{"compound": "interstitial Mo in amorphous Sc₂O₃", "system": "q = +4 e, Fermi level in mid-gap, arithmetic mean over the global-minimum sites of the cells", "method": "DFT-r2SCAN", "remark": "not checked against measurements; a learned potential made the glass", "solution energy (against bulk Mo) [eV]": -0.86, "solution energy (against a free Mo atom) [eV]": -6.47}
{"compound": "TaB2", "space_group": "P6/mmm", "system": "Li on Ta's site", "method": "DFT-r2SCAN", "remark": "not checked against measurements; the ideal crystal is unstable in this method", "solution energy (against bulk Li and bulk Ta) [eV]": -0.76}
{"compound": "orthorhombic titanium disilicide", "space_group": "Cmcm", "system": "cobalt interstitial", "method": "PBEsol on r²SCAN geometries", "remark": "not checked against measurements", "solution energy (against bulk Co) [eV]": -0.37}
{"compound": "hexagonal Ta₅N₆", "space_group": "P6₃/mcm", "system": "F trapped at a vacancy of Ta, energetically most favorable Ta site, F adjacent to 2 Ta and 4 N, including the cost of creating the vacancy, HF as F source with H₂ as by-product, elemental Ta reference", "method": "PBEsol on rescaled r²SCAN geometries", "remark": "not checked against measurements; the real crystal is probably full of vacancies, unlike this ideal one; a site further from the vacancy may bind it more", "solution energy (without zero-point energy) [eV]": 3.47, "solution energy (with zero-point energy from r2SCAN) [eV]": 3.44}
{"compound": "interstitial Ca in amorphous La₂Si₂O₇", "system": "q = 0, average of the lowest-energy sites of the cells", "method": "HSE06 on r²SCAN geometries", "remark": "not checked against measurements; a learned potential made the glass", "solution energy (against a free Ca atom) [eV]": -2.55}
{"compound": "cubic AlMo₃", "space_group": "Pm-3n", "system": "rhenium-on-aluminum substitution, chemical potentials bounded by the elemental phases or spontaneous vacancy formation, competing compounds not considered", "method": "DFT-r2SCAN", "remark": "not checked against measurements", "solution energy (Mo-rich, Re from bulk Re) [eV]": 0.64, "solution energy (Al-rich, Re from bulk Re) [eV]": 1.66}
{"compound": "an extra Y atom in hydrogenated amorphous silicon carbide (SiC:H) with 42% H", "system": "charge +1, Fermi level at mid-gap, mean over cells' lowest sites", "method": "PBEsol on r²SCAN geometries", "remark": "not checked against measurements; the glass is a bond-switching model", "solution energy (against bulk Y) [eV]": 0.48, "solution energy (against a free Y atom) [eV]": -4.14}
{"compound": "MgAl₂O₄ in non-crystalline form", "system": "one He atom, most stable site in a single supercell, center 2.5 Å from the nearest unperturbed host atom, shortest guest–host distance d(He–Mg) = 2.51 Å", "method": "PBE0-D3(BJ) on r²SCAN+rVV10 geometries", "remark": "not checked against measurements; a learned potential made the glass", "solution energy (from the free gas, negative if bound) [eV]": 0.06}
{"compound": "As₂Se₃ in non-crystalline form", "system": "one CO2 molecule, most stable site in a single supercell, center 2.54 Å from the nearest unperturbed host atom, shortest guest–host distance d(O–As) = 2.93 Å", "method": "r²SCAN+rVV10", "remark": "not checked against measurements; a learned potential made the glass", "solution energy (from the free gas, negative if bound) [eV]": -0.20, "zero-point correction to the solution energy [eV]": 0.02}
{"compound": "trigonal Al₃Ni₂", "space_group": "P-3m1", "system": "molybdenum-on-aluminum substitution, lowest of the nonequivalent sites, elemental-reference or zero-vacancy-energy bounds for the rich limits, equilibrium with other compounds disregarded", "method": "RPBE on r²SCAN geometries", "remark": "not checked against measurements", "solution energy (Ni-rich, Mo from bulk Mo) [eV]": 1.26, "solution energy (Al-rich, Mo from bulk Mo) [eV]": 2.25}
{"compound": "Ni3Al", "space_group": "Pm-3m", "system": "Br trapped at a vacancy of Al, Br next to 12 Ni, including the vacancy's formation, Br taken from HBr with release of H2, removed Al referred to the pure element", "method": "r²SCAN+rVV10 on rescaled r²SCAN geometries", "remark": "not checked against measurements; run without spin, though r2SCAN would give the crystal moments", "solution energy (without zero-point energy) [eV]": 4.66, "solution energy (with zero-point energy from r2SCAN) [eV]": 4.65}
{"compound": "extra Y atom in FSG dielectric (SiOF) (7% F)", "system": "q = +1 e, Fermi level in mid-gap, arithmetic mean over the global-minimum sites of the cells", "method": "DD-PBE0 on r²SCAN geometries", "remark": "not checked against measurements; the glass is a bond-switching model", "solution energy (against a free Y atom) [eV]": -5.69}
{"compound": "cubic TiRu", "space_group": "Pm-3m", "system": "potassium-on-titanium substitution, chemical potentials bounded by the elemental phases or spontaneous vacancy formation, competing compounds not considered", "method": "PBEsol on r²SCAN geometries", "remark": "not checked against measurements; may not be converged with the cell's size", "solution energy (Ru-rich, K from bulk K) [eV]": 5.10, "solution energy (Ti-rich, K from bulk K) [eV]": 6.61}
{"compound": "cubic purple plague", "space_group": "Fm-3m", "system": "silicon-on-aluminum substitution, chemical potentials bounded by the elemental phases or spontaneous vacancy formation, competing compounds not considered", "method": "DFT-r2SCAN", "remark": "not checked against measurements", "solution energy (Au-rich, Si from bulk Si) [eV]": 0.21, "solution energy (Al-rich, Si from bulk Si) [eV]": 0.93}
{"compound": "GeSe₂ in non-crystalline form", "system": "one CO2 molecule, most stable site in a single supercell, center 1.73 Å from the nearest unperturbed host atom, shortest guest–host distance d(O–Se) = 3.04 Å", "method": "PBE0-D3(BJ) on r²SCAN+rVV10 geometries", "remark": "not checked against measurements; a learned potential made the glass; counted from a lower form of the glass", "solution energy (from the free gas, negative if bound) [eV]": -0.42}
{"compound": "cubic platinum dialuminide", "space_group": "Fm-3m", "system": "tantalum-on-platinum substitution", "method": "optB86b-vdW on r²SCAN geometries", "remark": "not checked against measurements", "solution energy (against bulk Ta and bulk Pt) [eV]": 4.93}
{"compound": "interstitial Co in amorphous Al₃O₃N", "system": "q = +1 e, Fermi level in mid-gap, arithmetic mean over the global-minimum sites of the cells", "method": "DD-PBE0 on r²SCAN geometries", "remark": "not checked against measurements; a learned potential made the glass", "solution energy (against a free Co atom) [eV]": -2.50}
{"compound": "orthorhombic rhodium silicide", "space_group": "Pnma", "system": "vanadium-on-silicon substitution", "method": "RPBE on r²SCAN geometries", "remark": "not checked against measurements", "solution energy (against bulk V and bulk Si) [eV]": 2.04}
{"compound": "interstitial Ir in amorphous TiSi₂O₆", "system": "q = +3 e, Fermi level in mid-gap, arithmetic mean over the global-minimum sites of the cells", "method": "DD-PBE0 on r²SCAN geometries", "remark": "not checked against measurements; a learned potential made the glass; the glass settled further in some cells", "solution energy (against a free Ir atom) [eV]": -2.44}
{"compound": "cubic cobalt aluminide", "space_group": "Pm-3m", "system": "argon interstitial, Ar dissolved from Ar gas into its most stable position, adjacent to 2 Co and 4 Al", "method": "PBEsol on rescaled r²SCAN geometries", "remark": "not checked against measurements; run without spin, though r2SCAN would give the crystal moments; the small cell strains the interstitial, raising its energy", "solution energy (without zero-point energy) [eV]": 12.73, "solution energy (with zero-point energy from r2SCAN) [eV]": 12.80}
{"compound": "orthorhombic titanium monosilicide", "space_group": "Pnma", "system": "S trapped at a vacancy of Si, S coordinated by 7 Ti and 2 Si, vacancy formation energy included, S referenced to S₂ gas and removed Si to elemental Si", "method": "DFT-r2SCAN", "remark": "not checked against measurements", "solution energy (without zero-point energy) [eV]": -0.28, "solution energy (with zero-point energy) [eV]": -0.26}
{"compound": "cubic trinickel silicide", "space_group": "Pm-3m", "system": "silver-on-nickel substitution", "method": "optB86b-vdW on r²SCAN geometries", "remark": "not checked against measurements", "solution energy (against bulk Ag and bulk Ni) [eV]": 1.76}
{"compound": "hexagonal titanium silicon carbide", "space_group": "P6₃/mmc", "system": "H trapped at a vacancy of Si, H coordinated by 3 Ti, vacancy formation energy included, H referenced to H₂ gas and removed Si to elemental Si", "method": "DFT-r2SCAN", "remark": "not checked against measurements", "solution energy (without zero-point energy) [eV]": 1.17, "solution energy (with zero-point energy) [eV]": 1.23}
{"compound": "hexagonal titanium", "space_group": "P6₃/mmc", "system": "substitutional sodium", "method": "RPBE on r²SCAN geometries", "remark": "not checked against measurements", "solution energy (against bulk Na) [eV]": 2.35}